Simulation summary

DFT (r2SCAN) gives a Si dangling bond (backed by three C) with added NH2 near the interface of nitrided SiO2 on the polar faces of 4H-SiC (depth 0.7 Å into 4H-SiC measured from interface 1, the (0001) Si face of 4H-SiC facing nitrided SiO2) (remark: one site in one model; shallow levels aren't counted; a lower structure may be missing; its depth differs with its charge) a stable charge state q for all Fermi levels in the 4H-SiC gap of 0.00 e. DFT (r2SCAN) predicts that an In atom (neighbours O at 2.07, 2.12, 2.12, 2.18 and 2.18 Å; nearest metal Zn at 2.91 Å; 4.66 Å from the defect) at an O vacancy with one H 3.4 Å away (charge 0; as H on metal; the missing O was bonded to 1 Ga and 3 Zn; the metals nearest to the vacant site are Zn at 1.8 Å, Ga at 1.8 Å, Zn at 2.9 Å, Zn at 3.4 Å and Zn at 3.4 Å) in amorphous oxide with a metal composition of In:Ga:Zn = 1:1:2 (remark: a learned potential made the glass; this form is never the stable one in HSE06) has an atomic s spin population ρs in the PAW sphere of 0.002 electrons, a p-projected spin density integrated over the atomic PAW sphere of 0.001 electrons and a l = 2 spin population in the atom's PAW augmentation sphere of 0.001 electrons. binary-encounter-Bethe (BEB) theory on G0W0 levels//ωB97X-D3(BJ) gives gaseous BH(iPr)2 (name: diisopropylborane) (remark: not checked against measurements) an electron energy at the peak of the ionisation cross section of 72 eV. r2SCAN ΔSCF gives an added O atom (bonded to 5 Ti at 2.09 to 2.23 Å; 2.4 Å into the electrode from the electrode's outer plane) at interstitial O (2.4 Å into the electrode from the electrode's outer plane) in a stack of metal-insulator-metal stack of monoclinic (010) HfO2 with (001) TiN electrodes and an additional oxygen dose of 7.5 × 10¹⁴ atoms/cm² (remark: atoms' shifts narrowly missed their lab check; one small model of the interface; includes a wider rearrangement of the stack; the shift's zero is unsure by a few tenths of an eV; includes this model's interface dipole) an O 1s CLS vs. the average BE 3–5.5 Å from the metal in defect-free m-HfO2(010) of 0.23 eV.